In₂O₃ in the amorphous phase, O atom (bonded to 4 In; 3.92 Å from the defect) at interstitial H (charge -1; as H on metal; nearest metals In at 1.8 Å, In at 2.0 Å, In at 2.2 Å, In at 3.0 Å and In at 3.4 Å) by r2SCAN (remark: not checked against measurements; a learned potential made the glass; usually not the lowest form at this charge; includes a lasting rearrangement of the glass; without the cell's charged background, about 0.2 eV higher per unit of positive charge; with the core hole its sign may differ) -> O 1s binding energy shift in the initial-state approximation, relative to the O mean in the pristine film 0.05 eV, initial-state oxygen 1s core-electron binding energy minus that of the same atom without the defect 0.00 eV